Calculated properties

- AgAu7Al2 (space group I4/mmm): r²SCAN stiffness coefficient c11 150 GPa, stiffness coefficient c12 104 GPa, stiffness coefficient c13 118 GPa, stiffness coefficient c33 146 GPa, stiffness coefficient c44 35.8 GPa, stiffness coefficient c66 10.4 GPa
- NaMnBO3 (space group C2/c): r2SCAN+U ΔE_hull 16 meV/atom, crystallographic density Dx 3.51 g cm⁻³